DFT results

We ran DFT-LDA on SrAgO2 [P4/mmm] and found that its softest optical mode frequency at q = 0 (negative if unstable) is 97.69 cm⁻¹. We ran PBEsol+D3 on Al2SSe2 [Imm2] and found that its formation energy is -0.97 eV atom⁻¹. When Mo2AuC [P6_3/mmc] (fixed Nb2AuC cell) is calculated with HISS, the N(E) within ~0.2 eV of EF is 0.490 states/eV per atom. We ran B3LYP on SnHgS2 [P3m1] (under uniaxial strain of +1.5% in the [11-20] direction, other dimensions fixed) and found that its computed band gap Eg is 1.14 eV.